Computed values

compound, space group, case, method, result
MgLa2Zn3, P4/mmm, -, SCAN+rVV10, density of states within about 0.2 eV of the Fermi level 0.763 states/eV per atom
TaV2S3Se3, Cm, on the lattice of TaMo2S3Se3, r2SCAN+D3(BJ), density of states within about 0.2 eV of the Fermi level 0.170 states/eV per atom; spin polarisation near the Fermi level -52.07 %; largest spin moment on one atom 1.248 μB
ScRh4In3, Pmmm, +3% uniaxial strain along [010], GGA-PBEsol, "density of states within about 0.2 eV of the Fermi level 0.327 states/eV per atom; energy relative to the unstrained cell 6.618 meV/atom; uniaxial stress, positive in tension 4.495 GPa"
Ti2Zr2CN3, R-3m, on the lattice of Hf2Zr2CN3, r²SCAN, density of states within about 0.2 eV of the Fermi level 0.376 states/eV per atom